First-principles data

Task: estimate the r2SCAN+rVV10 on rev-vdW-DF2 geometries result for an ordered monolayer of the sulfonic acid C12H26O3S (R-SO3H → RSO3* + H*, R = dodecyl, H* on a surface anion) on bare α-Al₂O₃(0001) slab (remark: this kind of calculation missed its lab check).
Answer: most stable coverage by energy per molecule (among 2.56, 3.41 and 5.11) 3.41 molecules/nm²

Task: estimate the BEEF-vdW on rev-vdW-DF2 geometries result for an ordered monolayer of the alcohol C18H38O (R-OH → RO* + H*, R = octadecyl, H* on a surface anion) on bare Cu2O(111) (remark: this kind of calculation missed its lab check; a non-stoichiometric surface may be more stable; at one density or more, not every molecule is bonded to the surface; at one density or more, protons moved, so the layer isn't quite the equation's product; at one density or more, includes a rearrangement of the surface).
Answer: preferred areal density based on per-molecule energy (3.23 versus 4.84) 3.23 molecules/nm²

Task: estimate the rev-vdW-DF2 result for an ordered monolayer of the alcohol C18H38O (R-OH → RO* + H*, R = octadecyl, H* on a surface anion) on clean monoclinic HfO₂(-111) (remark: this kind of calculation missed its lab check; at one density or more, protons moved, so the layer isn't quite the equation's product).
Answer: preferred areal density based on per-molecule energy (2.29 versus 4.58) 2.29 molecules/nm²

Q: What does BEEF-vdW on rev-vdW-DF2 geometries give for an ordered monolayer of the sulfonic acid C8H18O3S (R-SO3H → RSO3* + ½ H2, R = octyl) on bare W(110) (remark: this kind of calculation missed its lab check)?
A: The most stable coverage by energy per molecule (among 3.54, 4.04 and 4.72) is 4.04 molecules/nm².

Task: estimate the r2SCAN+rVV10 on rev-vdW-DF2 geometries result for an ordered monolayer of the thiol C8H18S (R-SH → RS* + H*, R = octyl, H* on a surface anion) on bare (10-10) surface of GaN (remark: this kind of calculation missed its lab check).
Answer: most stable coverage by energy per molecule (among 2.43, 3.04 and 4.06) 3.04 molecules/nm²

Q: What does BEEF-vdW on rev-vdW-DF2 geometries give for an ordered monolayer of the sulfonic acid C18H38O3S (R-SO3H → RSO3* + ½ H2, R = octadecyl) on clean Mo(110) (remark: this kind of calculation missed its lab check)?
A: The most stable coverage by energy per molecule (among 3.58, 4.09 and 4.77) is 3.58 molecules/nm².

Task: estimate the r2SCAN+rVV10 on rev-vdW-DF2 geometries result for an ordered monolayer of the carboxylic acid C13H26O2 (R-COOH → RCOO* + ½ H2, R = dodecyl) on clean Cu(100) (remark: this kind of calculation missed its lab check).
Answer: most stable coverage by energy per molecule (among 3.94, 4.51 and 5.26) 3.94 molecules/nm²

Task: estimate the BEEF-vdW on rev-vdW-DF2 geometries result for an ordered monolayer of the thiol C4H10S (R-SH → RS* + H*, R = butyl, H* on a surface anion) on clean monoclinic WO₃(001) (remark: this kind of calculation missed its lab check; at one density or more, protons moved, so the layer isn't quite the equation's product).
Answer: preferred areal density based on per-molecule energy (1.84 versus 3.69) 3.69 molecules/nm²

Q: What does r2SCAN+rVV10 on rev-vdW-DF2 geometries give for an ordered monolayer of the carboxylic acid C9H18O2 (R-COOH → RCOO* + H*, R = octyl, H* on a surface anion) on pristine anatase TiO₂(101) (remark: this kind of calculation missed its lab check; at one density or more, protons moved, so the layer isn't quite the equation's product)?
A: The most stable coverage by energy per molecule (among 2.58, 3.45 and 5.17) is 2.58 molecules/nm².

Q: What does rev-vdW-DF2 give for an ordered monolayer of the aminosilane C16H37NSi (O-H* + R-SiMe2(NMe2) → O-SiMe2R* + HNMe2, R = dodecyl) on α-quartz SiO₂(0001) slab with a geminal hydroxyl coverage of 9.7 OH/nm² (remark: this kind of calculation missed its lab check)?
A: The most stable coverage by energy per molecule (among 1.95, 2.44 and 3.25) is 1.95 molecules/nm².

Task: estimate the BEEF-vdW on rev-vdW-DF2 geometries result for an ordered monolayer of the thiol C12H10S (R-SH → RS* + ½ H2, R = biphenyl-4-yl) on bare Ru(0001) (remark: this kind of calculation missed its lab check).
Answer: most stable coverage by energy per molecule (among 3.17, 3.97 and 4.54) 3.97 molecules/nm²

Q: What does optB88-vdW on rev-vdW-DF2 geometries give for an ordered monolayer of the thiol C2H6S (R-SH → RS* + H*, R = ethyl, H* on a surface anion) on clean monoclinic ZrO₂(-111) (remark: this kind of calculation missed its lab check; at one density or more, protons moved, so the layer isn't quite the equation's product)?
A: The preferred areal density based on per-molecule energy (2.25 versus 4.51) is 2.25 molecules/nm².

Q: What does BEEF-vdW on rev-vdW-DF2 geometries give for an ordered monolayer of the phosphonic acid C8H19O3P (R-PO(OH)2 → RPO3H* + ½ H2, R = octyl) on clean Ag(111) (remark: this kind of calculation missed its lab check)?
A: The most stable coverage by energy per molecule (among 3.47, 3.97 and 4.63) is 3.97 molecules/nm².

Task: estimate the rev-vdW-DF2 result for an ordered monolayer of the alkyne C10H18 (R-C≡CH → RCC* + ½ H2, R = octyl) on clean Co(0001) (remark: this kind of calculation missed its lab check).
Answer: most stable coverage by energy per molecule (among 3.81, 4.76 and 5.44) 4.76 molecules/nm²

Task: estimate the r2SCAN+rVV10 on rev-vdW-DF2 geometries result for an ordered monolayer of the carboxylic acid C13H10O2 (R-COOH → RCOO* + ½ H2, R = biphenyl-4-yl) on bare TiN(100) (remark: this kind of calculation missed its lab check).
Answer: most stable coverage by energy per molecule (among 3.2, 3.74 and 4.48) 4.48 molecules/nm²

Task: estimate the r2SCAN+rVV10 on rev-vdW-DF2 geometries result for an ordered monolayer of the alkene C14H28 (Si-H* + R-CH=CH2 → Si-CH2CH2R*, R = dodecyl) on H-passivated Si(111) surface with one H per top-layer Si (remark: this kind of calculation missed its lab check).
Answer: most stable coverage by energy per molecule (among 3.13, 3.91 and 5.21) 3.91 molecules/nm²